{"formula": "MgSn2P2", "sg": "R-3m, No. 166", "xc": "r2SCAN+rVV10", "formation energy [eV atom⁻¹]": -0.27}
{"formula": "AuVCl6", "sg": "P21/c", "xc": "r2SCAN+U+rVV10", "formation energy [eV atom⁻¹]": -0.93}
{"formula": "Ti6CrTe", "sg": "Pm-3, No. 200", "xc": "r2SCAN meta-GGA", "crystal density [g/cm^3]": 5.63, "decomposition energy (negative if stable) [meV/atom]": 72, "cohesive energy Ec [eV atom⁻¹]": 4.38, "total DOS at the Fermi energy [per eV per atom]": 1.00}
{"formula": "Mn3TiN3", "sg": "Pm-3m, No. 221", "xc": "r2SCAN meta-GGA", "crystal density [g/cm^3]": 5.89, "decomposition energy (negative if stable) [meV/atom]": 60, "cohesive energy Ec [eV atom⁻¹]": 5.02, "total DOS at the Fermi energy [per eV per atom]": 0.39}
{"formula": "Au5Ge3F", "sg": "P4/nmm", "xc": "r2SCAN meta-GGA", "formation energy [eV atom⁻¹]": -0.19}
{"formula": "BiIr2O7", "sg": "P21/c, No. 14", "xc": "r2SCAN+rVV10", "crystal density [g/cm^3]": 10.07, "decomposition energy (negative if stable) [meV/atom]": 71, "cohesive energy Ec [eV atom⁻¹]": 4.66, "total DOS at the Fermi energy [per eV per atom]": 0.40}
{"formula": "NiSc2O4", "sg": "P-1, No. 2", "xc": "r2SCAN+U", "cell volume per atom [Å3/atom]": 11.2}
{"formula": "Li4OF2", "sg": "R-3m, No. 166", "case": "(0001) slab", "xc": "r2SCAN meta-GGA", "E_surf [J/m2]": 0.28}
{"formula": "SrY2F8", "sg": "C2/m, No. 12", "xc": "r2SCAN+rVV10", "G-modulus [GPa]": 29, "elastic modulus [GPa]": 78}
{"formula": "Pb2TiO6", "sg": "P63/mmc, No. 194", "xc": "r2SCAN+rVV10", "formation energy [eV atom⁻¹]": -1.54}
{"formula": "Al4Ge3", "sg": "Fd-3m, No. 227", "xc": "r2SCAN meta-GGA", "crystal density [g/cm^3]": 3.58, "decomposition energy (negative if stable) [meV/atom]": 125, "cohesive energy Ec [eV atom⁻¹]": 3.59, "total DOS at the Fermi energy [per eV per atom]": 0.17}
{"formula": "bismuth trioxide", "sg": "P3121, No. 152", "xc": "DD-RSH-CAM with spin-orbit coupling", "computed band gap Eg [eV]": 4.24, "measured": "Bi2O3 (α, monoclinic, P21/c): band gap = 2.8 eV"}